| Crystal | Space group | Case | measured | Theory | Remark | Result |
|---|---|---|---|---|---|---|
| CdTe | - | - | band gap = 1.56 eV (0 K) | HSE06 hybrid DFT | - | computed energy gap 1.45 eV |
| Sc2AlN3 | Immm | at the lattice parameters of Sc2GaN3 | - | DFT (PBE) | - | electron band mass 0.34 m_e |
| Na3Li2F5 | R-3m | +1.5% uniaxial strain along [0001] | - | DFT (PBEsol) | - | computed energy gap 6.75 eV |
| GeSi5N8 | I-4 | - | - | PBE+D3(BJ) | - | computed minimum direct energy gap 3.838 eV |
| fluorite-type CoSi2 | Fm-3m | -2.25% biaxial strain parallel to (111) | - | DFT (PBE) | - | DOS within ~0.2 eV of EF 0.345 states/eV per atom; average Fermi velocity 7.348 10⁵ m/s; strain energy per atom 13.62 meV atom⁻¹; average in-plane normal stress (+ tensile, − compressive) -7.401 GPa |
| SnGeTe2 | R3m | +2% biaxial strain parallel to (0001) | - | PET-MAD-S 1.6 (machine-learned potential) | - | strain energy per atom 3.937 meV atom⁻¹; average in-plane normal stress (+ tensile, − compressive) 1.030 GPa |
| cubic BaTiO3 | Pm-3m | +1% uniaxial strain along [110], other dimensions held | - | rigid-ion Morse (force field) | - | lowest ω_opt(Γ) (< 0 if imaginary) 185.7 1/cm |
| TiMoGeSi3 | C2 | -2.25% biaxial strain parallel to (001) | - | PET-MAD-S 1.6 (machine-learned potential) | - | V/N 13.5 Å^3/atom |
| Sr2TiMnO6 | P4/mmm | pressure: 8 GPa | - | DFT (PBE) | not the ground state | maximum spin magnetic moment on a single atom 2.564 μB |
| Ga3B3N4As2 | P3m1 | - | - | rev-vdW-DF2 | - | V/N 12.5 Å^3/atom |
| Li5ClBr4 | I4/mmm | - | - | r2SCAN meta-GGA | - | orientationally averaged effective hole mass (harmonic average) 1.323 m_e |
| Eu5BGe3 | P63/mcm | - | - | PBE+U | - | maximum spin magnetic moment on a single atom 6.750 μB |
| SnPb2CGe2 | P3m1 | - | - | DFT-LDA | - | DOS within ~0.2 eV of EF 0.404 states/eV per atom |
| Gd2EuO3 | Imm2 | +4.5% [100] uniaxial strain | - | MACE-MPA-0 (machine-learned potential) | - | V/N 20.1 Å^3/atom |
| Ge3Si3N8 | Imm2 | +3% equibiaxial strain in (001), other strain components zero | - | DFT (PBEsol) | - | strain energy per atom 28.78 meV atom⁻¹; average in-plane normal stress (+ tensile, − compressive) 15.95 GPa |
| Pb2BiTaO6 | Amm2 | +2.4% biaxial strain parallel to (001) | - | DFT (PBE) | - | electron band mass 0.60 m_e |